{"compound": "orthorhombic AgCNS", "space_group": "Pnnm, no. 58", "system": "-1% isotropic strain within the (001) plane", "method": "r²SCAN", "distance from Ag to its farthest first-shell neighbor [Å]": 2.188, "ε_zz (z normal to the (001) plane) [%]": 1.596}
{"compound": "BaAg2SnS2Se2", "space_group": "C2, no. 5", "system": "+2% isotropic strain within the (001) plane", "method": "HSE", "distance from Ag to its farthest first-shell neighbor [Å]": 3.158, "ε_zz (z normal to the (001) plane) [%]": -1.496}
{"compound": "Ag2PbO2", "space_group": "C2/c", "system": "+2.4% biaxial strain in the (010) plane", "method": "r²SCAN", "distance from Ag to its farthest first-shell neighbor [Å]": 2.118, "ε_zz (z normal to the (010) plane) [%]": -3.490}
{"compound": "Ag2CdGeTe2Se2", "space_group": "C2", "system": "-0.75% biaxial strain in the (100) plane", "method": "r²SCAN", "distance from Ag to its farthest first-shell neighbor [Å]": 2.782, "ε_zz (z normal to the (100) plane) [%]": 1.036}
{"compound": "Y2CuAgSn", "space_group": "Amm2, no. 38", "system": "at a pressure of 2 GPa", "method": "r²SCAN", "distance from Ag to its farthest first-shell neighbor [Å]": 3.019, "volume change [%]": -2.527}
{"compound": "IrAgCu3", "space_group": "Cm, no. 8", "system": "+2.4% isotropic strain within the (001) plane", "method": "r²SCAN", "distance from Ag to its farthest first-shell neighbor [Å]": 2.745, "ε_zz (z normal to the (001) plane) [%]": -1.875}
{"compound": "Ag2ZnSiS4", "space_group": "Pc", "system": "-1% uniaxial strain along [001]", "method": "HSE", "distance from Ag to its farthest first-shell neighbor [Å]": 2.625, "mean strain normal to the load axis [%]": 0.348}
{"compound": "NaY2AgSe4", "space_group": "P2/m, no. 10", "system": "at a pressure of 4 GPa", "method": "r²SCAN", "distance from Ag to its farthest first-shell neighbor [Å]": 2.885, "volume change [%]": -6.519}
{"compound": "Pd5Ag3", "space_group": "Cmmm, no. 65", "system": "uniaxial [010] strain of +1.6%", "method": "r²SCAN", "distance from Ag to its farthest first-shell neighbor [Å]": 2.860, "mean strain normal to the load axis [%]": -0.625}
{"compound": "KAgZn3O4", "space_group": "Cm", "system": "+0.8% biaxial strain in the (010) plane", "method": "HSE", "distance from Ag to its farthest first-shell neighbor [Å]": 2.341, "ε_zz (z normal to the (010) plane) [%]": -0.677}
{"compound": "ScPdAg", "space_group": "Cmcm", "method": "r²SCAN", "distance from Ag to its farthest first-shell neighbor [Å]": 3.502}
{"compound": "AgCu2AuSn2", "space_group": "I4mm, no. 107", "system": "+1.8% shear, axes [110] and [001]", "method": "r²SCAN", "remark": "doubtful: two programs disagree under PBEsol", "distance from Ag to its farthest first-shell neighbor [Å]": 3.309}
{"compound": "Ag4S3O3", "space_group": "P1, no. 1", "system": "+2% isotropic strain within the (100) plane", "method": "r²SCAN", "distance from Ag to its farthest first-shell neighbor [Å]": 2.364, "ε_zz (z normal to the (100) plane) [%]": -3.645}
{"compound": "AgBS2", "space_group": "C2/c", "system": "-2% biaxial strain in the (001) plane", "method": "HSE06+D3", "distance from Ag to its farthest first-shell neighbor [Å]": 2.397, "ε_zz (z normal to the (001) plane) [%]": 1.802}
{"compound": "Au6LiAg", "space_group": "Cmmm, no. 65", "system": "uniaxial [010] strain of -1.5%", "method": "r²SCAN", "distance from Ag to its farthest first-shell neighbor [Å]": 2.896, "mean strain normal to the load axis [%]": 0.686}
{"compound": "CsAgAsCl6", "space_group": "C2, no. 5", "system": "uniaxial [001] strain of -0.5%", "method": "r²SCAN", "distance from Ag to its farthest first-shell neighbor [Å]": 2.497}
{"compound": "Ag2CdSiSe3Te", "space_group": "Cm, no. 8", "system": "-1.5% isotropic strain within the (100) plane", "method": "HSE", "distance from Ag to its farthest first-shell neighbor [Å]": 2.786, "ε_zz (z normal to the (100) plane) [%]": 1.372}
{"compound": "Ag2O3", "space_group": "Fdd2, no. 43", "system": "uniaxial [001] strain of +1.5%", "method": "HSE", "distance from Ag to its farthest first-shell neighbor [Å]": 2.043, "mean strain normal to the load axis [%]": -0.390}
{"compound": "Sr2Ag2AsPO8", "space_group": "Amm2, no. 38", "system": "uniaxial [010] strain of -1%", "method": "r²SCAN", "distance from Ag to its farthest first-shell neighbor [Å]": 2.550, "mean strain normal to the load axis [%]": 0.308}
{"compound": "Sr6Ag3AlSn2", "space_group": "C2, no. 5", "system": "uniaxial [001] strain of +1%", "method": "GGA-PBEsol", "distance from Ag to its farthest first-shell neighbor [Å]": 2.928, "mean strain normal to the load axis [%]": -0.216}
{"compound": "PdPt5Ag2", "space_group": "Immm, no. 71", "system": "uniaxial [001] strain of -1.6%", "method": "r²SCAN", "distance from Ag to its farthest first-shell neighbor [Å]": 2.806, "mean strain normal to the load axis [%]": 0.622}
{"compound": "Ag2GaBSSe3", "space_group": "P1, no. 1", "system": "-1% isotropic strain within the (001) plane", "method": "r²SCAN", "distance from Ag to its farthest first-shell neighbor [Å]": 2.748, "ε_zz (z normal to the (001) plane) [%]": 1.485}
{"compound": "Cs2AgTaSe4", "space_group": "Fddd", "method": "GGA-PBEsol", "distance from Ag to its farthest first-shell neighbor [Å]": 2.613}
{"compound": "Cs2AgAuTiS4", "space_group": "C222, no. 21", "system": "at a pressure of 1.5 GPa", "method": "r²SCAN", "distance from Ag to its farthest first-shell neighbor [Å]": 2.541, "volume change [%]": -4.603}